| Compound | Space group | System | Theory | Remark | Result |
|---|---|---|---|---|---|
| monoclinic Au₈Pd₃ | C2/m | (100) slab, 8.6-Å-thick slab | HSE06 | - | mean density of states in a window of roughly ±0.2 eV centred on EF 0.218 states/eV per atom |
| Mg4GaSn | P4/mmm | (101) surface, 11.4 Å film | PBEsol | doubtful | mean density of states in a window of roughly ±0.2 eV centred on EF 0.482 states/eV per atom |
| orthorhombic NiIr₂Ca₂ | Immm | - | HSE06 | - | mean density of states in a window of roughly ±0.2 eV centred on EF 0.295 states/eV per atom |
| hexagonal In₃Ir₂Sc₃ | P-62m | - | r2SCAN | - | mean density of states in a window of roughly ±0.2 eV centred on EF 0.695 states/eV per atom |
| WRh3 | P63/mmc | (10-11) surface, 12.7 Å film | PBEsol | - | mean density of states in a window of roughly ±0.2 eV centred on EF 0.933 states/eV per atom |
| Ba4Ga | I4/m | - | r2SCAN | - | mean density of states in a window of roughly ±0.2 eV centred on EF 0.827 states/eV per atom |
| monoclinic CuFrAs | C2/m | - | PBEsol | - | mean density of states in a window of roughly ±0.2 eV centred on EF 0.691 states/eV per atom; polycrystalline shear modulus in the Voigt-Reuss-Hill approximation 11.02 GPa; Young's modulus (Voigt–Reuss–Hill average) 28.55 GPa; VRH Poisson's ratio 0.296; polycrystalline longitudinal elastic wave velocity vl 2.424 km s⁻¹; vt (polycrystal) 1.305 km s⁻¹ |
| hexagonal VMoCr₂N₄ | P-6m2 | (11-20) slab, 5.5-Å-thick slab | r2SCAN | - | mean density of states in a window of roughly ±0.2 eV centred on EF 0.689 states/eV per atom |